wurtzite GaN in P63mc, Mn on Ga's site next to a vacancy of Ga, charge -2, spin 3/2, about Cs symmetry, nucleus: Ga with 4 N at 1.94 to 1.95 Å, 3.2 Å from the atom with the most spin, mean of 2 alike, the higher in isotropic coupling's size of 2 such
functional: PBEsol on HSE06 geometries
remark: may be spin-contaminated; the isotropic part lacks core polarization
gallium-69 contact hyperfine constant: 22.5 MHz
⁶⁹Ga anisotropic hyperfine parameter b (A∥ = a + 2b): 1.61 MHz